Computed values

| Crystal | Space group | Theory | Modulus of rigidity (G) [GPa] | Young's modulus (Y) [GPa] | Negative ratio of transverse to axial strain | Mass per unit volume [g/cm3] | Bulk modulus (K) [GPa] | Universal anisotropy | lab value |
|---|---|---|---|---|---|---|---|---|---|
| rhombohedral Ni2MgSbO6 | R3 | r2SCAN+U | 34.4 | 96.8 | 0.41 | 5.79 | 175 | 15 | - |
| monoclinic Sc6Ge2SbTe3 | C2/m | r2SCAN meta-GGA | 45.4 | 112 | 0.24 | 5.27 | 70.5 | 0.41 | - |
| tetragonal GaZnMn2 | P4/mmm | r2SCAN meta-GGA | 57.2 | 142 | 0.24 | 7.14 | 90.3 | 1.4 | - |
| cubic NbIrBa2O6 | Fm-3m | r2SCAN meta-GGA | 92.8 | 239 | 0.29 | 8.16 | 186 | 0.24 | - |
| hexagonal ZnIr2B | P6_3/mmc | r2SCAN meta-GGA | 96.9 | 258 | 0.33 | 15.6 | 257 | 2.0 | - |
| V2CrGe | P42/mmc | r2SCAN meta-GGA | 110 | 268 | 0.22 | 7.26 | 158 | 0.12 | - |
| monoclinic SnSbSe4 | C2/m | r2SCAN+rVV10 | 19.3 | 48.4 | 0.26 | 5.84 | 27.9 | 2.1 | - |
| rhombohedral Ni9ZrMg2 | R-3m | r2SCAN meta-GGA | 76.6 | 199 | 0.30 | 7.33 | 165 | 0.23 | - |
| TiAuIn2 | P4/mmm | r2SCAN meta-GGA | 41.8 | 110 | 0.31 | 10.2 | 96.6 | 0.21 | - |
| Heusler AlMnPd2 | - | r2SCAN meta-GGA | 41.1 | 113 | 0.38 | 8.41 | 155 | 5.5 | - |
| rhombohedral Ir2La4Se | R-3m | r2SCAN+rVV10 | 22.1 | 57.0 | 0.29 | 8.07 | 42.3 | 1.1 | - |
| filled skutterudite Ru4EuSb12 | - | r2SCAN meta-GGA | 50.9 | 131 | 0.28 | 8.22 | 101 | 0.34 | - |
| rhombohedral AlCuSr2 | R3m | r2SCAN+rVV10 | 7.8 | 20.8 | 0.34 | 3.27 | 20.6 | 1.2 | - |
| monoclinic InCo4Y4 | C2/m | r2SCAN meta-GGA | 30.4 | 80.3 | 0.32 | 6.37 | 73.6 | 0.53 | - |
| orthorhombic Zn5Zr | Cmmm | r2SCAN meta-GGA | 53.4 | 136 | 0.28 | 7.40 | 101 | 0.47 | - |
| cubic AlFe2Si | Fm-3m | r2SCAN meta-GGA | 144 | 360 | 0.25 | 6.48 | 241 | 0.10 | - |
| hexagonal SnPdPr | P-62m | r2SCAN meta-GGA | 43.9 | 114 | 0.30 | 8.64 | 92.8 | 0.16 | - |
| monoclinic Ga2CuY2 | C2/m | r2SCAN meta-GGA | 50.7 | 126 | 0.24 | 6.07 | 79.2 | 0.08 | - |
| orthorhombic indium titanate | Cmcm | r2SCAN meta-GGA | 54.9 | 149 | 0.35 | 5.56 | 169 | 0.90 | In2TiO5 (Pnma): density = 6280 kg/m³ |
| hexagonal Sn6Nb6Sr | P6/mmm | r2SCAN meta-GGA | 71.5 | 178 | 0.24 | 7.90 | 114 | 0.04 | - |
| tetragonal SCBO | I4/mcm | r2SCAN meta-GGA | 33.1 | 88.0 | 0.33 | 4.08 | 58.6 | 18 | SrCu2(BO3)2 (tetragonal, I-42m): density = 4.1 g/cm³ |
| orthorhombic Zr4O | Cmce | r2SCAN meta-GGA | 58.7 | 152 | 0.30 | 6.59 | 123 | 0.52 | - |
| rhombohedral EuC2O2N2 | R3c | r2SCAN meta-GGA | 12.7 | 35.6 | 0.40 | 4.69 | 54.2 | 14 | - |
| hexagonal VTi2B6 | P6/mmm | r2SCAN meta-GGA | 261 | 592 | 0.14 | 4.73 | 268 | 0.14 | - |